| compound | symmetry | case | functional | remark | result |
|---|---|---|---|---|---|
| monoclinic ZrO2 | P21/c | Sr_{Zr} defect, spin-polarized, total moment 2 μB at charge state +2 and 1 μB at charge state +1, not the lowest-energy structure but a metastable one at charge state +1 | r2SCAN + one-dimensional multiphonon theory with HSE06 coupling | the same atoms are lower as another defect; one charge would lose its carrier to a band; the host also self-traps holes; from an extrapolated curve; such values missed their lab check badly, and real capture can be far faster | σ_p (direct multiphonon, 300 K, q = +1) 7.2e-21 cm² |
| cubic BN | - | N_{B} defect, overall spin moment 1 μB when the defect charge is +1, 0 μB when it is 0 | HISS + one-dimensional multiphonon theory with HSE06 coupling | from an extrapolated curve; other routes probably dominate; depends on where the coupling is taken; such values missed their lab check badly, and real capture can be far faster | electron capture cross section by direct multiphonon emission at 300 K for the defect in charge state +1 2.9e-22 cm² |
| alpha-Al2O3 | R-3c | Co_{Al} defect, spin-polarized, total moment 2 μB at charge state 0 and 3 μB at charge state -1, not the lowest-energy structure but a metastable one at charge state 0 | r2SCAN + one-dimensional multiphonon theory with HSE06 coupling | a lower electronic state was found; from an extrapolated curve; other routes probably dominate; such values missed their lab check badly, and real capture can be far faster | σ_p (direct multiphonon, 300 K, q = -1) 1.1e-18 cm² |
| anatase TiO2 | I41/amd | Cu on Ti's site, net spin 3 μB at charge 0 and 2 μB at charge -1 | HSE06 + one-dimensional multiphonon theory | the same atoms are lower as another defect; the host also self-traps holes; from an extrapolated curve; near or past the s-wave limit, so it only shows fast capture; such values missed their lab check badly, and real capture can be far faster | σ_p (direct multiphonon, 300 K, q = -1) 2e-14 cm²; σ_p (direct multiphonon, 150 K, q = -1) 4e-14 cm²; σ_p (direct multiphonon, 450 K, q = -1) 1.3e-14 cm²; direct multiphonon hole capture coefficient at 300 K for the defect in charge state -1 1.9e-07 cm³/s; activation energy of the hole capture cross section near 300 K for charge state -1 -0.03 eV |
| rutile GeO2 | P42/mnm | Cu_{Ge} defect, overall spin moment 3 μB when the defect charge is 0, 2 μB when it is -1 | HISS + one-dimensional multiphonon theory with HSE06 coupling | the carrier changes its orbital on the way; from an extrapolated curve; near or past the s-wave limit, so it only shows fast capture; such values missed their lab check badly, and real capture can be far faster | σ_p (direct multiphonon, 300 K, q = -1) 9.3e-13 cm² |
| MgO | Fm-3m | Zr on Mg's site, net spin 0 μB at charge +2 and 1 μB at charge +1 | DD-r2SCAN + one-dimensional multiphonon theory with HSE06 coupling | the carrier changes its orbital on the way; from an extrapolated curve; other routes probably dominate; such values missed their lab check badly, and real capture can be far faster | electron capture cross section by direct multiphonon emission at 300 K for the defect in charge state +2 9.2e-20 cm² |
| 4H-SiC | - | P_{C}-P_{Si} pair, hk pair with h on the C sublattice and k on the Si sublattice, net magnetic moment 0 μB when the charge is +2 and 1 μB when it is +1 | HISS + one-dimensional multiphonon theory with HSE06 coupling | one charge is never the lowest (negative U); the pair isn't bound at some charges; from an extrapolated curve; near or past the s-wave limit, so it only shows fast capture; such values missed their lab check badly, and real capture can be far faster | electron capture cross section by direct multiphonon emission at 300 K for the defect in charge state +2 3e-13 cm² |
| monoclinic HfO2 | - | Fe_{i} defect, overall spin moment 3 μB when the defect charge is +1, 2 μB when it is 0 | r2SCAN + one-dimensional multiphonon theory with HSE06 coupling | the carrier changes its orbital on the way; one vibration describes it poorly; from an extrapolated curve; near or past the s-wave limit, so it only shows fast capture; such values missed their lab check badly, and real capture can be far faster | electron capture cross section by direct multiphonon emission at 300 K for the defect in charge state +1 8.1e-14 cm² |
| ZnO | - | Au_{Zn} defect, overall spin moment 1 μB when the defect charge is 0, 0 μB when it is -1 | r2SCAN + one-dimensional multiphonon theory with HSE06 coupling | such values missed their lab check badly, and real capture can be far faster | electron capture cross section by direct multiphonon emission at 300 K for the defect in charge state 0 1.2e-14 cm² |
| Si | - | Au_{Si}-O_{i} pair, overall spin moment 0 μB when the defect charge is +1, 1 μB when it is 0 | DD-r2SCAN + one-dimensional multiphonon theory with HSE06 coupling | such values missed their lab check badly, and real capture can be far faster | σ_p (direct multiphonon, 300 K, q = 0) 1.4e-15 cm² |
| AlN | - | Al_{i} defect, spin-polarized, total moment 1 μB at charge state 0 and 0 μB at charge state -1, not the lowest-energy structure but a metastable one at charge state -1 | HISS + one-dimensional multiphonon theory with HSE06 coupling | depends on where the coupling is taken; such values missed their lab check badly, and real capture can be far faster | electron capture cross section by direct multiphonon emission at 300 K for the defect in charge state 0 7.1e-18 cm² |
| β-Si3N4 | P63/m | P_{Si}-O_{i} pair, overall spin moment 1 μB when the defect charge is 0, 0 μB when it is -1 | DD-r2SCAN + one-dimensional multiphonon theory with HSE06 coupling | it has rearranged away from the named sites; from an extrapolated curve; other routes probably dominate; such values missed their lab check badly, and real capture can be far faster | σ_p (direct multiphonon, 300 K, q = -1) 1.2e-16 cm² |
| GaAs | - | O_{As}-V_{As} pair, overall spin moment 0 μB when the defect charge is 0, 1 μB when it is -1 | DD-r2SCAN + one-dimensional multiphonon theory with HSE06 coupling | one charge is never the lowest (negative U); the same atoms are lower as another defect; from an extrapolated curve; other routes probably dominate; such values missed their lab check badly, and real capture can be far faster | σ_p (direct multiphonon, 300 K, q = -1) 2.5e-22 cm² |
| HfZrO4 | Pc | vacancy of O next to interstitial H, on the O site with 2 Hf + 1 Zr neighbours at a mean 2.11 Å, net spin 1 μB at charge +2 and 0 μB at charge +1, in a metastable form at charge +1 | r2SCAN + one-dimensional multiphonon theory with HSE06 coupling | one charge is never the lowest (negative U); the pair isn't bound at some charges; other routes probably dominate; near or past the s-wave limit, so it only shows fast capture; such values missed their lab check badly, and real capture can be far faster | electron capture cross section by direct multiphonon emission at 300 K for the defect in charge state +2 7.4e-14 cm² |
| rutile SnO2 | P42/mnm | Cr_{Sn} defect, overall spin moment 2 μB when the defect charge is 0, 3 μB when it is -1 | r2SCAN + one-dimensional multiphonon theory with HSE06 coupling | other routes probably dominate; such values missed their lab check badly, and real capture can be far faster | electron capture cross section by direct multiphonon emission at 300 K for the defect in charge state 0 2.2e-19 cm²; σ_p (direct multiphonon, 300 K, q = -1) 9.7e-15 cm² |
| monoclinic InGaZnO4 | P2/m | Al_{Ga}-V_{Ga} pair, cation-ordered structure, total magnetic moment 1 μB for q = 0 and 0 μB for q = -1 | DD-r2SCAN + one-dimensional multiphonon theory with HSE06 coupling | one charge is never the lowest (negative U); from an extrapolated curve; other routes probably dominate; such values missed their lab check badly, and real capture can be far faster | σ_p (direct multiphonon, 300 K, q = -1) 4.6e-17 cm² |
| wurtzite GaN | P63mc | O on N's site next to S on N's site, net spin 1 μB at charge +1 and 0 μB at charge 0 | DD-r2SCAN + one-dimensional multiphonon theory with HSE06 coupling | one charge is never the lowest (negative U); the pair isn't bound at some charges; one vibration describes it poorly; other routes probably dominate; near or past the s-wave limit, so it only shows fast capture; such values missed their lab check badly, and real capture can be far faster | electron capture cross section by direct multiphonon emission at 300 K for the defect in charge state +1 1.7e-13 cm² |
| cubic Y2O3 | Ia-3 | vanadium (V, which isn't a vacancy) on Y's site, on the Y site with 6 O neighbours at a mean 2.28 Å, net spin 1 μB at charge +1 and 2 μB at charge 0 | DD-r2SCAN + one-dimensional multiphonon theory with HSE06 coupling | a real capture probably passes through an excited state; the carrier changes its orbital on the way; the host also self-traps holes; from an extrapolated curve; such values missed their lab check badly, and real capture can be far faster | σ_p (direct multiphonon, 300 K, q = 0) 9.3e-20 cm² |
| beta-Ga2O3 | - | Hf_{Ga}-V_{Ga} pair, 4-fold O-coordinated Ga site (mean distance 1.84 Å) and 4-fold O-coordinated Ga site (mean distance 1.84 Å), total magnetic moment 1 μB for q = -1 and 0 μB for q = -2, metastable configuration for q = -1 | HSE06 + one-dimensional multiphonon theory | it has rearranged away from the named sites; one charge is never the lowest (negative U); the carrier changes its orbital on the way; the host also self-traps holes; from an extrapolated curve; near or past the s-wave limit, so it only shows fast capture; such values missed their lab check badly, and real capture can be far faster | σ_p (direct multiphonon, 300 K, q = -2) 1.1e-13 cm²; σ_p (direct multiphonon, 150 K, q = -2) 1.9e-13 cm²; σ_p (direct multiphonon, 450 K, q = -2) 7.4e-14 cm²; direct multiphonon hole capture coefficient at 300 K for the defect in charge state -2 6.4e-07 cm³/s; activation energy of the hole capture cross section near 300 K for charge state -2 -0.02 eV |
| C | Fd-3m | Pd on C's site, net spin 0 μB at charge +2 and 1 μB at charge +1 | r2SCAN + one-dimensional multiphonon theory with HSE06 coupling | the carrier changes its orbital on the way; other routes probably dominate; such values missed their lab check badly, and real capture can be far faster | σ_p (direct multiphonon, 300 K, q = +1) 2.3e-20 cm² |
| GaP | - | V_{Ga} defect, overall spin moment 2 μB when the defect charge is -1, 1 μB when it is -2 | r2SCAN + one-dimensional multiphonon theory with HSE06 coupling | the carrier changes its orbital on the way; from an extrapolated curve; other routes probably dominate; such values missed their lab check badly, and real capture can be far faster | σ_p (direct multiphonon, 300 K, q = -2) 6.7e-19 cm² |